- amorphous multicomponent oxide with In, Ga and Zn cations in a mole ratio of 2:1:1, O atom (bonded to 1 In, 1 Ga and 1 Zn at 1.85 to 2.05 Å), no defects, quench #7: r2SCAN meta-GGA (remark: such values missed their lab check; a learned potential made the glass; the sign means little, as η is near 1) ¹⁷O quadrupole coupling constant (C_Q) 3.69 MHz, asymmetry ηQ of the quadrupole coupling tensor 0.90
- sapphire (Al2O3), Ga–C complex (Ga_Al–C_O), charge -1, C1 symmetry, local vibrational mode: the only one: PBEsol at r²SCAN's lattice (remark: its lab check passed, but had no case like this) harmonic vibrational frequency 962 cm-1
- CH2 adsorbed on bare W(110), coverage 0.88 per nm², intact: r²SCAN+rVV10 q_ads (Bader, net) -0.88 e, change in work function on adsorption (ΔΦ) -0.20 eV, size of the Hirshfeld-partitioned spin moment on the adsorbed species 0.00 Bohr magnetons
- a shorted capacitor of polar (Pca21) Hf0.5Zr0.5O2 (001) between N-ended VN(111) electrodes, 8 cation planes thick, ordered alloy, rock-salt VN strained to fit the film, abrupt single-domain model, polarization counted from cubic fluorite: r²SCAN+rVV10 (remark: not checked against measurements) mean bulk cation–anion polar displacement along the out-of-plane direction 0.29 Å
- α-quartz SiO2(10-10) with 7.6 vicinal silanols per nm², band of the Si-O stretch of OH bonded to Si (mixed with the motion of the slab's own bonds; the lower in wavenumber of 2 such; 5 modes per cell), 1.3 nm² cell: DFT (PBEsol) (remark: not checked against measurements; rough, from few k-points) infrared band strength per cell, summed over the two in-plane axes 1700 km/mol
- Cu2O(100) with 5.6 bridging OH per nm² (a model of copper's native oxide), reaction Ru(tmm)(CO)3 → Ru(tmm)(CO)2* + CO (Ru(tmm)(CO)3 = tricarbonyl(trimethylenemethane)ruthenium) at a full inhibitor layer of bis(dimethylamino)dimethylsilane (bound by SiMe2(NMe2)2 + H* → SiC4H12N* + C2H7N; 1.4 per nm²), less one molecule per cell,, 1.43 nm² cell, gas at 10 Pa: transition-state theory on rev-vdW-DF2//r²SCAN+rVV10 (remark: not checked against measurements; an unconfirmed saddle; with estimated vibrations) log10 of the site-normalised net rate (s⁻¹) at 150 °C, parallel reactions not considered -10.4, log10 of the site-normalised net rate (s⁻¹) at 250 °C, parallel reactions not considered -8.5, log10 of the site-normalised net rate (s⁻¹) at 350 °C, parallel reactions not considered -7.3
- O vacancy holding two H in amorphous Ga2O3, site-averaged: HSE06 (relaxed in HSE06) (remark: a learned potential made the glass; not checked against measurements; the RPA puts such levels lower in energy) charge-state transition level (2+/0) under the CBM 0.23 eV, Ec − E(+2/0), both charge states taken after any downhill hop 0.33 eV
- the gas-phase dissociative electron attachment e⁻ + TiCl3Br → TiCl2Br + Cl⁻: CCSD(T)//ωB97X-D3(BJ) (remark: not checked against measurements; some of this molecule's thresholds have a large triples correction) thermodynamic threshold energy at 0 K 0.46 eV
- SiO2 film on (1-100)-oriented 4H-SiC, Si atom (bonded to 4 C at 1.84 to 1.91 Å; 1.8 Å from the defect's centre; 1.1 Å into the 4H-SiC from the interface) at a C dangling bond (backed by three Si) (charge 0; spin moment 1 μB; 1.4 Å into the 4H-SiC from the interface) in a stack: r²SCAN ΔSCF on HSE06 geometries (remark: atoms' shifts narrowly missed their lab check; one small model of the interface; the mean of any spin-split line; the frozen core made Si's shifts 12% too large in test molecules) change in the same atom's Si 2p binding energy on introducing the defect -0.07 eV
- gaseous SnF4, name: tin tetrafluoride: ωB97M-V//ωB97X-D3(BJ) Sn 5s component of the MO hosting the attached electron after geometry relaxation of the anion 44 %, F 2p component of the MO hosting the attached electron after geometry relaxation of the anion 33 %, Sn 5p component of the MO hosting the attached electron after geometry relaxation of the anion 17 %, contribution from outside the free atoms' occupied shells to the extra electron's orbital in the optimised anion 5 %, root-mean-square (RMS) radius of the orbital occupied by the extra electron in the geometry-optimized anion 1.8 Å
- gaseous GaMe2(NH2), name: amidodimethylgallium: B2GP-PLYP-D3(BJ)//ωB97X-D3(BJ) (remark: not checked against measurements; the ion is at best metastable) electron affinity (adiabatic) -0.34 eV, anion VDE 0.39 eV
- wurtzite Al0.75Sc0.25N with 4.17% Zn on the cation sublattice and 4.17% O on the anion sublattice, zero stress, single Al34Sc12Zn2N46O2 SQS, homogeneous polarization switching via the nonpolar h-BN-like phase: DFT (PBEsol) (remark: not checked against measurements) barrier height for polarization switching 99.5 meV per formula unit, E_reversed − E_initial (dopants fixed in place) 8.8 meV per formula unit
- Cu(111) slab, initially bare, with O surface coverage of 6.1 atoms per square nanometre, simulation cell with a 0.66 nm² cross-section parallel to the surface: r²SCAN+rVV10 (remark: from a provisional projection) baseline mean ICOHP per surviving Cu–Cu back bond, prior to modification, surface Cu that goes on to bond 1 added O -0.86 eV, mean ICOHP per intact Cu–Cu back bond in the modified surface, surface Cu carrying 1 added O -0.74 eV
- one Sr atom on free-standing graphene with a four-atom vacancy (one C plus its three nearest neighbours removed) whose 6 rim atoms each carry one H, activated state for permeation through the membrane: r²SCAN+rVV10 E_def(sheet) 1.21 eV
- amorphous HfO2 with 6.7 OH per nm², reaction [C2F3O2]* + HfCp(NMe2)3 → NMe2* + [C2F3O2]Hf(C5H5)(NMe2)2* (HfCp(NMe2)3 = (cyclopentadienyl)tris(dimethylamido)hafnium) at a full inhibitor layer of CF3COOH (bound by CF3COOH + OH* → C2O2F3* + H2O; 4.2 per nm²), 1.19 nm² cell: optB88-vdW//r²SCAN+rVV10 (remark: not checked against measurements; an unconfirmed saddle; one patch of a glass that a learned potential made) ETS − E(separated reactants) 0.30 eV, activation energy from the adsorbed state 1.30 eV
- tetragonal P4mm BaTiO3(001) slab between two TiC(001) contacts held at the same potential, 17 cation planes thick, ending in TiO2, rock-salt TiC strained to fit the film, abrupt single-domain model: RPBE on r²SCAN+rVV10 geometries (remark: the same calculation in HSE06 missed its lab check; the electrode is strained by up to 8.2%; carriers spilled into the film in r2SCAN+rVV10, so barriers and fields reflect a pinned band edge, not the interface) φBn at the interface where P points from the electrode into the film 0.58 eV, electron barrier height for polarization directed toward the interface -0.16 eV, p-type Schottky barrier with polarisation pointing away from the interface 1.31 eV, hole barrier height for polarization directed toward the interface 2.05 eV